Calculations on the (110) surface of FeRhPd (P4/nmm) (7.6 Å film) with DFT-HSE06 yield a magnetization M of 1.63 μB/atom. With DFT-r2SCAN, we obtain for D019 Fe₃Ga (P6₃/mmc) a magnetization M of 1.77 μB/atom. With GAM, we obtain for the (001) surface of RbTiSe2 (C2/c) (11.0 Å film) a magnetization M of 0.25 μB/atom. Calculations on the (110) facet of Fe₄Pt₅Ni (P4/mmm) (7.6 Å thick film) with DFT-HSE06 (remark: doubtful: the cells may be in different spin or electronic states, so their differences needn't come from the stated change) yield a magnetization M of 1.64 μB/atom. Calculations on the (010) facet of Rh₂CoCu₂Al₅ (Amm2) (4.2 Å thick film) with DFT-HSE06 yield a magnetization M of 0.16 μB/atom. With DFT-PBEsol, we obtain for the (100) surface of FeCoGa (I4mm) (4.3 Å film) a magnetization M of 1.34 μB/atom. Calculations on Hf₅Co₄Pd (P4/mmm) with vdW-DF2 yield a magnetization M of 0.30 μB/atom. Calculations on the (001) facet of silver iron oxide (C2/c) (7.4 Å thick film) with DFT-HSE06 (remark: doubtful: the run may have ended in a false, metastable or unconverged electronic or spin state) yield a magnetization M of 0.58 μB/atom. With vdW-DF2, we obtain for VCr₂Pt₈ (Immm) a magnetization M of 0.45 μB/atom. With DFT-PBEsol, we obtain for Hf₃TaMn₄ (P4/mmm) (remark: doubtful) a magnetization M of 0.11 μB/atom. With DFT-r2SCAN, we obtain for the (100) facet of Co₇Pt₃ (C2/m) (12.8 Å thick film) a magnetization M of 1.51 μB/atom. With DFT-r2SCAN, we obtain for the (100) facet of BaYb₂NiO₅ (Immm) (3.7 Å thick film) (remark: doubtful: the cell isn't fully relaxed) a magnetization M of 0.44 μB/atom. Calculations on Cr₅Co (Cmmm) with DFT-PBEsol (remark: doubtful) yield a magnetization M of 0.44 μB/atom. Calculations on Ir₂CoAl (P3m1) with DFT-r2SCAN yield a magnetization M of 0.62 μB/atom. With DFT-HSE06, we obtain for a (100)-cut slab of FeSb₂O₆ (~9 Å thick, outermost O replaced by S) a magnetization M of 0.44 μB/atom. Calculations on MnPdAu₄Ni₆ (Pmm2) with DFT-r2SCAN yield a magnetization M of 0.63 μB/atom.